According to DFT-LDA, the (100) facet of tetragonal MoIrCuAl₆ [I4mm, tetragonal] (8.0 Å thick film) has an average nearest-neighbor distance ⟨dNN⟩ of 2.466 Å, an extent of the slab's atomic coordinates along the surface normal of 6.226 Å and a smallest interatomic separation of 2.406 Å.
According to DFT (PBEsol), neutral V(S) (site 2 of 2) in orthorhombic ordered Cd₀.₇₅Zn₀.₂₅S₀.₇₅Se₀.₂₅ [Ima2, orthorhombic] (supercell of 32 atoms) has a mean radial displacement of the defect's first coordination shell (positive outward) of -0.197 Å and a largest displacement magnitude among host-lattice atoms of 0.712 Å.